{"compound": "cubic LaRa2AsO6", "space_group": "#225", "system": "elements: As and La", "method": "DFT (PBEsol)", "energy cost of the most favourable interchange of one arsenic atom and one lanthanum atom [eV]": 3.82}